{"compound": "pristine Ir(111)", "system": "band of the bend of CH bonded to two C and Pt (mixed with the C-C stretch of CH bonded to two C and Pt; the highest in wavenumber of 4 such; one mode per cell) at the reacting site after the step Pt(MeCp)Me3 → C9H15Pt* + H* (Pt(MeCp)Me3 dissociates at a C-H bond of the ring's methyl), 1.0 nm² supercell", "method": "r²SCAN+rVV10", "remark": "such values missed their lab check in r2SCAN+rVV10; the product may have lower forms", "harmonic vibrational frequency [cm^-1]": 1352, "ν̃_harm with H replaced by ²H [cm^-1]": 1224}